clean (100) surface of TiN, reaction Hthd → C11H19O2* + H* (by C-H scission, with the H going to the surface's N; Hthd = 2,2,6,6-tetramethyl-3,5-heptanedione (enol)), 1.78 nm² cell
functional: r2SCAN+rVV10
atoms-in-molecules (AIM) charge of the reacting Ti atom at the transition state: 1.89 e
atoms-in-molecules (AIM) charge of the reacting N atom at the transition state: -1.73 e
atoms-in-molecules (AIM) charge of the reacting C atom at the transition state: -0.38 e
atoms-in-molecules (AIM) charge of the reacting H atom at the transition state: 0.37 e

bare anatase TiO<sub>2</sub> (101) slab, reaction HfCl4 → HfCl3* + Cl* (dissociative adsorption), 1.16 nm² cell
functional: r2SCAN+rVV10
Bader partial charge of the reacting titanium atom at the transition state: 2.33 e
Bader partial charge of the reacting oxygen atom at the transition state: -1.26 e
Bader partial charge of the reacting hafnium atom at the transition state: 2.50 e
Bader partial charge of the reacting chlorine atom at the transition state: -0.60 e